Calculations on Sc2Mg2Rh3 in R-3m with DFT-r2SCAN yield an E$_f$ of -0.70 eV/atom.
Calculations on Ba$_2$Ag$_2$Al$_3$ in C2/m, monoclinic with DFT-r2SCAN yield a distance between nearest aluminum atoms of 2.60 Å, a closest Ag–Al contact distance of 2.67 Å and a closest Ba–Ag contact distance of 3.42 Å.